- Li6GeS (space group No. 141): r2SCAN net spin moment 0.0 Bohr magnetons per atom
- L12 TiAl3 (space group Pm-3m): PBE net spin moment 0.0 Bohr magnetons per atom
- NaInSi2O6 (space group C2/c): HSE06 net spin moment 0.0 Bohr magnetons per atom
- KMn4AsSe3 (space group No. 6): r2SCAN calculated density 3.80 g cm⁻³, cohesive energy Ec 3.56 eV/atom
- Li3Sb5O13 (space group No. 146): PBEsol V/N 13 Å^3/atom
- BeP2O6 (space group P61): HSE06 theoretical direct band gap 8.26 eV
- sodium barium iron oxide (NaBaFe2O6) (space group No. 123), compare: mixture: LDA V0 (LDA) 10.46 Å^3/atom, energy of formation ΔEf (DFT-LDA) -1.825 eV/atom, largest magnetic moment on any atom from DFT-LDA 2.25 μB
- β-Cr2N (space group P-31m), no spin: r2SCAN G-modulus 150 GPa, Young's modulus 387 GPa [measured: Cr2N (hexagonal, P-31m): Young's modulus 313.8 GPa]
- NaNbO2F2 (space group No. 14): an optimally tuned hybrid (PBE-based) optimally tuned αSR 23.1 %, mean-square spread of the Wannier orbital chosen for optimal tuning 1.12 Å²
- BaIrPtGe2 (space group P4/nmm): r2SCAN calculated density 10.16 g cm⁻³, cohesive energy Ec 5.24 eV/atom, total density of states (TDOS) at EF 0.36 per eV per atom
- SrIr2Ga3 (space group P6/mmm): r2SCAN calculated density 10.28 g cm⁻³, cohesive energy Ec 4.57 eV/atom, total density of states (TDOS) at EF 0.43 per eV per atom
- cesium silver oxide (Cs3Ag2O4) (space group No. 63): r2SCAN+rVV10 enthalpy of formation -0.9 eV/atom